formula	system	functional	remark	quadrupole coupling C_Q of ¹⁷O [MHz]
InGaZnO4 in a low-density amorphous state at 4.75 g/cm³	O atom (bonded to 2 In and 1 Ga; 3.37 Å from the defect) at interstitial H (charge +1; as a hydroxyl; nearest metals Ga at 2.5 Å, In at 2.8 Å, In at 2.9 Å, In at 3.0 Å and In at 3.0 Å)	HSE06 on r²SCAN geometries	such values missed their lab check; a learned potential made the glass; includes a lasting rearrangement of the glass	-4.15